Simulation summary

- YRu (space group Pm-3m): PBE density 7.99 g/cm³, cohesive energy 5.73 eV/atom, states at Fermi level 0.81 per eV per atom